MgCoNi (Imma), elements: metals / DFT (r2SCAN) / E<sub>form</sub> of the lowest-energy stoichiometric antisite pair: 0.22 eV
rhombohedral Bi<sub>4</sub>Te<sub>5</sub>S (R-3m), elements: metals / r²SCAN+rVV10 / E<sub>form</sub> of the lowest-energy stoichiometric antisite pair: 1.39 eV
orthorhombic Dy<sub>3</sub>Ag<sub>4</sub>Sn<sub>4</sub> (Immm) / DFT (r2SCAN) / E<sub>form</sub> of the lowest-energy stoichiometric antisite pair: 1.41 eV
orthorhombic ZrNbN<sub>3</sub> (Pnma) / hybrid DFT (HSE06) / E<sub>form</sub> of the lowest-energy stoichiometric antisite pair: 0.60 eV
orthorhombic RbCuZrSe<sub>3</sub> (Cmcm) / r²SCAN+rVV10 (remark: another defect is cheaper) / E<sub>form</sub> of the lowest-energy stoichiometric antisite pair: 2.17 eV
Ba7Al4Sb9 (Pmmn) / r²SCAN+rVV10 / E<sub>form</sub> of the lowest-energy stoichiometric antisite pair: 2.24 eV
trigonal La<sub>2</sub>MgGa<sub>6</sub> (P-3m1) / DFT (r2SCAN) / E<sub>form</sub> of the lowest-energy stoichiometric antisite pair: 0.61 eV
tetragonal Mn<sub>5</sub>Ga<sub>2</sub>Si (I4/mmm) / DFT (r2SCAN) / E<sub>form</sub> of the lowest-energy stoichiometric antisite pair: 0.19 eV
tetragonal Co<sub>14</sub>Pd (P4<sub>2</sub>/mnm) / DFT (r2SCAN) / E<sub>form</sub> of the lowest-energy stoichiometric antisite pair: -0.80 eV
tetragonal W<sub>5</sub>Mo<sub>4</sub> (I4/mmm) / DFT (r2SCAN) / E<sub>form</sub> of the lowest-energy stoichiometric antisite pair: -0.02 eV
monoclinic Co<sub>6</sub>Al<sub>19</sub> (C2/m) / DFT (r2SCAN) (remark: another defect is cheaper) / E<sub>form</sub> of the lowest-energy stoichiometric antisite pair: 1.48 eV
rhombohedral InSnTe (R-3m) / r²SCAN+rVV10 / E<sub>form</sub> of the lowest-energy stoichiometric antisite pair: 0.83 eV
hexagonal Co<sub>2</sub>Al<sub>5</sub> (P6<sub>3</sub>/mmc) / DFT (r2SCAN) / E<sub>form</sub> of the lowest-energy stoichiometric antisite pair: 1.89 eV
rhombohedral InAsTe<sub>3</sub> (R3m), elements: metals / r²SCAN+rVV10 / E<sub>form</sub> of the lowest-energy stoichiometric antisite pair: -0.40 eV
monoclinic SrRhBi (P2<sub>1</sub>/c) / DFT (r2SCAN) / E<sub>form</sub> of the lowest-energy stoichiometric antisite pair: 1.51 eV
stannite Cu<sub>2</sub>ZnSiTe<sub>4</sub> (I-42m) / DFT (r2SCAN) / E<sub>form</sub> of the lowest-energy stoichiometric antisite pair: 0.16 eV
monoclinic Cd<sub>2</sub>Ge<sub>2</sub>SbP<sub>3</sub> (C2) / r²SCAN+rVV10 / E<sub>form</sub> of the lowest-energy stoichiometric antisite pair: 0.92 eV
rhombohedral LaMg<sub>2</sub>Ni<sub>9</sub> (R-3m) / DFT (r2SCAN) / E<sub>form</sub> of the lowest-energy stoichiometric antisite pair: 0.81 eV
half-Heusler TiPdSn (F-43m) / DFT (r2SCAN) (remark: another defect is cheaper) / E<sub>form</sub> of the lowest-energy stoichiometric antisite pair: 3.53 eV
Sr5Sb3 (P63/mcm) / DFT (r2SCAN) (remark: another defect is cheaper) / E<sub>form</sub> of the lowest-energy stoichiometric antisite pair: 4.03 eV
monoclinic zinc diarsenide (ZnAs<sub>2</sub>) (P2<sub>1</sub>/c) / r²SCAN+rVV10 / E<sub>form</sub> of the lowest-energy stoichiometric antisite pair: 2.29 eV
ScFeAl (Amm2) / DFT (r2SCAN) / E<sub>form</sub> of the lowest-energy stoichiometric antisite pair: 0.01 eV
cubic Rh<sub>7</sub>Zn (Fm-3m) / DFT (r2SCAN) / E<sub>form</sub> of the lowest-energy stoichiometric antisite pair: 0.42 eV
orthorhombic PuFeAl<sub>4</sub> (Pmma) / DFT (r2SCAN) / E<sub>form</sub> of the lowest-energy stoichiometric antisite pair: 1.80 eV